First-principles data

Task: estimate the GGA-PBEsol result for InCoAu2Sn2 intermetallic in Immm, no. 71.
Answer: lowest optical-branch frequency at the BZ center (negative for an imaginary mode) 45.64 cm-1

Q: What does SevenNet-0 (machine-learned potential) give for TaHfSiO6 in Imm2, no. 44?
A: The lowest optical-branch frequency at the BZ center (negative for an imaginary mode) is -380.0 cm-1.